At the rev-vdW-DF2 level, Co3 cluster on H-terminated Si(111) (one H per top Si atom) (lowest form found, including any reaction with the surface) (remark: the same calculation in r2SCAN+rVV10 missed its lab check; an atom lies within the surface; the lowest form lies wholly beneath the top layer; it reacts with the surface, and a lower structure may well be missing) shows an energy released per atom when isolated adatoms aggregate into the cluster (positive if exothermic) of 0.57 eV.
At the DFT (PBEsol) level, a 4-atom Zn cluster on α-cristobalite SiO2(101) with 4.9 F per nm² (lowest form found, unreacted with the surface) (remark: the same calculation in r2SCAN+rVV10 missed its lab check) shows an energy released per atom when isolated adatoms aggregate into the cluster (positive if exothermic) of 0.37 eV, an adatom detachment energy (one atom, final state an isolated adatom) of 0.96 eV, a formation energy per atom relative to the bulk metal of 1.18 eV, an Eb = (E_slab + n E_atom − E_cluster/slab)/n of 0.40 eV and an E_2 + E_2 − EN (adsorbed clusters, N the total number of atoms) of 1.25 eV.
At the rev-vdW-DF2 level, a 2-atom Ru cluster on hydroxylated monoclinic HfO2(-111), with 2.3 terminal OH and 2.3 bridging OH per nm² (lowest form found, unreacted with the surface) (remark: the same calculation in r2SCAN+rVV10 missed its lab check; the intact adatom is only metastable; rests on an intact structure that is metastable against reacting with the surface) shows an energy released per atom when isolated adatoms aggregate into the cluster (positive if exothermic) of 0.64 eV and an adatom detachment energy (one atom, final state an isolated adatom) of 1.28 eV.